First-principles data

| Crystal | Case | Functional | Remark | log10 k_forward (s⁻¹) at 125 °C | log10 k_forward (s⁻¹) at 400 °C |
|---|---|---|---|---|---|
| silicon dangling bond with two O back-bonds and one Si back-bond near the SiO2/Si(001) interface (model no. 2) | 0.9 Å into the amorphous SiO2 from interface 1, total charge 0, reaction: Si-F → bare Si + F in a nearby bond | r2SCAN + transition-state theory with a kT/h prefactor | one path at one site in one model; a route with other bond changes is lower; more than one step, with one saddle converged; not checked against measurements | -26.6 | -10.2 |
| a Si dangling bond (backed by two Si and one O) near the interface of HfO2 on Si(001) | 0.6 Å into the Si from interface 2, the lower (001) face of Si against HfO2, total charge 0, reaction: among the atoms of Si• + HF, a step that breaks Hf-F and O-Hf and forms Si-F | HSE06 + transition-state theory with a kT/h prefactor | one path at one site in one model; a more direct path may be much lower; the reactants have a lower arrangement; not checked against measurements | 6.7 | 9.5 |